Simulation summary

Q: What does r2SCAN+rVV10 give for C13H20Cl2N2Ru [Cc, #9]?
A: The electron density of states mass is 7.0 m_e, the effective density of conduction states at 300 K is 4.6e+20 per cm³, the distance to the next conduction band is 0.03 eV, the hole mass is 12 m_e, the hole density of states mass is 13 m_e and the effective density of valence states at 300 K is 1.2e+21 per cm³.

Task: estimate the DFT-r2SCAN result for Ba2LiGe3 [Fddd, #70].
Answer: electron density of states mass 3.4 m_e, effective density of conduction states at 300 K 1.6e+20 per cm³, distance to the next conduction band 0.00 eV, hole mass 1.3 m_e, hole density of states mass 1.9 m_e and effective density of valence states at 300 K 6.8e+19 per cm³

Q: What does r2SCAN+rVV10 give for C12H10N2O3 [P-1, #2]?
A: The electron density of states mass is 10 m_e, the effective density of conduction states at 300 K is 8e+20 per cm³, the distance to the next conduction band is 0.05 eV, the hole mass is 3.6 m_e, the hole density of states mass is 3.8 m_e and the effective density of valence states at 300 K is 1.9e+20 per cm³.

Task: estimate the r2SCAN+U result for CrRaF6 [C2/m, #12].
Answer: electron density of states mass 11 m_e, effective density of conduction states at 300 K 9.1e+20 per cm³, distance to the next conduction band of its spin 2.50 eV, distance to the conduction bottom of the other spin 1.49 eV, hole mass 7.9 m_e and hole density of states mass 5.1 m_e